Formula & Symmetry & Functional & Result \\
\hline
Sc2CuGa3 intermetallic & Pmm2, orthorhombic & r²SCAN & formation energy -0.60 eV per atom \\
Cs3AsS3 & P213, cubic & HSEsol & calculated least direct gap 3.34 eV; density 3.64 g/cm³; energy above competing phases -50 meV/atom \\
LiVO2 & Cm & r²SCAN & calculated least direct gap 0.33 eV \\
lithium titanium sulfide (Li4TiS4) & C2, monoclinic & r²SCAN+rVV10 & formation energy -1.47 eV per atom \\